Computed values

tungsten diselenide, knocked-on tungsten atom, 2H polytype, bonded to 6 Se, 150-atom cell at 0 K, at r2SCAN+rVV10's lattice, kicked along [-0.32 1 -0.68 -0.47], 16° from pointing at a bonded neighbour, on a line that passes 0.7 Å from the Se atom 2.4 Å ahead, one trajectory after a recoil of 39.1 eV by r2SCAN molecular dynamics -> number of atoms left out of place (interstitial, shifted or on another element's site) 3, number of atoms that took a like atom's site 0.00, final distance of the struck atom from its site 3.6 Å